TASK run on CrB-type MnB finished: density of states within about 0.4 eV of the Fermi level = 0.351 states/eV per atom, spin polarisation near the Fermi level = -0.67 %, largest spin moment on one atom = 2.625 μB
GGA-PBEsol run on Nb3Ir in Pm-3n, Mn substituting for Nb, 1 in 24 finished: density of states within about 0.4 eV of the Fermi level = 0.782 states/eV per atom, spin polarisation near the Fermi level = 1.56 %, largest spin moment on one atom = 2.169 μB
HISS run on InAl5N5As in P3m1 finished: density of states within about 0.4 eV of the Fermi level = 0.059 states/eV per atom
GGA-PBEsol run on Mg2RuIn in P6_3/mmc, Cd(In), site fraction 1/8 finished: density of states within about 0.4 eV of the Fermi level = 0.529 states/eV per atom
HSE run on Zr4NiCu in I422, Nb(Zr), site fraction 1/16 (remark: doubtful: the cells may differ in a second way, such as a distortion that only some of them made, so their differences needn't come from the stated change) finished: density of states within about 0.4 eV of the Fermi level = 0.786 states/eV per atom
r²SCAN run on TaIrNi4 in F-43m finished: density of states within about 0.4 eV of the Fermi level = 1.004 states/eV per atom
r²SCAN+rVV10 run on ScZrPd6 in P4/mmm, Hf substituting for Zr, 1 in 4 (remark: doubtful) finished: density of states within about 0.4 eV of the Fermi level = 0.318 states/eV per atom
LDA run on FeCuIr4Al8 in Pmmm finished: density of states within about 0.4 eV of the Fermi level = 0.411 states/eV per atom
r²SCAN run on ThAsS in P4/nmm, V(S)^{0}, calculated in a cell of 24 atoms finished: density of states within about 0.4 eV of the Fermi level = 0.408 states/eV per atom
SOGGA11 run on famatinite Cu3SbS4 in I-42m, Se(Sb), site fraction 1/4 finished: density of states within about 0.4 eV of the Fermi level = 0.354 states/eV per atom
LDA run on Ti4CuAl5 in P3m1 finished: density of states within about 0.4 eV of the Fermi level = 0.798 states/eV per atom
GGA-PBEsol run on V3Ga2N in P4_132, Cl(N), site fraction 1/4 finished: density of states within about 0.4 eV of the Fermi level = 0.719 states/eV per atom
MN12-SX run on Rh2Ni2AsP in P4mm, Pt(Rh) (next to 1 P), site fraction 1/8 finished: density of states within about 0.4 eV of the Fermi level = 0.172 states/eV per atom
r²SCAN run on Cu2Sb-type MnAlGe in P4/nmm, Ti substituting for Mn, 1 in 8 finished: density of states within about 0.4 eV of the Fermi level = 0.337 states/eV per atom, spin polarisation near the Fermi level = 22.16 %, net spin moment of the cell = 16.71 μB, largest spin moment on one atom = 2.792 μB
r²SCAN run on Ti2Ir2In in P4/mbm, neutral Ti-on-In antisite, 30-atom cell finished: density of states within about 0.4 eV of the Fermi level = 0.585 states/eV per atom
GGA-PBEsol run on HfZn3Al2Ga in C2/m finished: density of states within about 0.4 eV of the Fermi level = 0.322 states/eV per atom, shear modulus (Hill average) = 53.09 GPa, Young's modulus (Hill average) = 132.8 GPa, highest zone-centre vibration of the computed cell = 367.9 cm⁻¹, energy of mixing from HfZn3Ga3 and HfZn3Al3 in the R-3m structure = -3.804 meV/atom, Poisson's ratio (Hill average) = 0.251